According to harmonic transition-state theory on RPBE//rev-vdW-DF2, I loss from adsorbed AlI3 to give AlI2* and I* on the Al/Ni termination of NiAl(110) after preadsorption of 7.5 Cl atoms nm⁻² (supercell area of 0.94 nm²) (remark: it may split as it lands; the saddle has no imaginary mode on a rigid slab; may be too fast, as any rise to the separated fragments isn't counted) has a log10(kf/s⁻¹) at 200 °C of 7.0, a log10(kf/s⁻¹) at 300 °C of 7.9 and a log10(kf/s⁻¹) at 400 °C of 8.6.

At the optB88-vdW//rev-vdW-DF2 level, conversion of the ring species cyclo[CH2CH2CH2CHCH]* to cyclo[CH2CH2CHCHCH]* with release of H* onto Hf/N-terminated HfN(100) (remark: the same calculation in rev-vdW-DF2 missed its lab check) shows an energy barrier for the surface reaction from the adsorbed initial state of 0.81 eV and an ETS − E(gas-phase reactant) of -0.51 eV.